Computed values

| Crystal | Space group | Case | Method | Remark | Formation energy E_f [eV] |
|---|---|---|---|---|---|
| VTi₃Te₈ | R-3m, No. 166 | neutral v_Ti defect, relative to the pure elements, supercell of 24 atoms | rVV10 | - | 3.1 |
| In₅Sc₃ | Cmmm, No. 65 | neutral V_In defect (site 2 of 3), 32-atom supercell, In-rich conditions | DFT-LDA | doubtful: it includes the strain energy of another functional's geometry | 1.9 |